We ran PBEsol on tetragonal RuSrBa2S6 in I4/m, No. 87 and found that its ρ is 4.538 g/cm3, its mean distance to the closest neighbouring atom is 2.531 Å, its cell parameter a is 6.475 Å, its unit cell dimension c is 11.45 Å and its mean first-shell distance at the S site is 2.331 Å. When tetragonal Ga4Si in I4/m, No. 87 is calculated with PBEsol, the ρ is 5.964 g/cm3, the mean distance to the closest neighbouring atom is 2.790 Å, the cell parameter a is 6.792 Å, the unit cell dimension c is 3.705 Å and the mean bond length between the Ga site and its 12 nearest neighbours is 2.908 Å. We ran r²SCAN on tetragonal MoV2 in I4/mmm, No. 139 and found that its ρ is 7.851 g/cm3, its mean distance to the closest neighbouring atom is 2.623 Å, its cell parameter a is 3.035 Å, its unit cell dimension c is 9.086 Å and its mean bond length between the V site and its 14 nearest neighbours is 2.801 Å. We ran r²SCAN on monoclinic Sn4PbS5 in C2/m, No. 12 and found that its ρ is 5.608 g/cm3, its mean distance to the closest neighbouring atom is 2.881 Å, its cell parameter a is 13.70 Å, its lattice constant b is 4.132 Å, its unit cell dimension c is 10.12 Å and its lattice angle β of the conventional cell is 119.5 deg. When Sn4PbS5 (montesite) is measured, the density is 5.66 g/cm³ (natural, massive; species status uncertain). When ScTaTi2P2 in I4mm is calculated with r²SCAN, the ρ is 6.836 g/cm3, the mean distance to the closest neighbouring atom is 2.605 Å, the cell parameter a is 3.639 Å, the unit cell dimension c is 14.07 Å and the mean bond length between the Ta site and its 5 nearest neighbours is 2.657 Å. We ran PBEsol on monoclinic Pt2Cl5F3 in Cm, No. 8 and found that its ρ is 5.454 g/cm3, its mean distance to the closest neighbouring atom is 2.125 Å, its cell parameter a is 9.634 Å, its lattice constant b is 7.667 Å, its unit cell dimension c is 6.966 Å and its lattice angle β of the conventional cell is 132.4 deg. We ran r²SCAN on Y2HfP3 in I4/mmm and found that its ρ is 5.939 g/cm3, its mean distance to the closest neighbouring atom is 2.697 Å and its mean interatomic distance between hafnium and its 6 nearest neighbouring atoms is 2.721 Å. We ran PBEsol on trigonal GaYN2 in P3m1, No. 156 and found that its ρ is 5.303 g/cm3, its mean distance to the closest neighbouring atom is 2.019 Å, its cell parameter a is 3.518 Å, its unit cell dimension c is 5.452 Å and its mean bond length between the Ga site and its 4 nearest neighbours is 2.049 Å.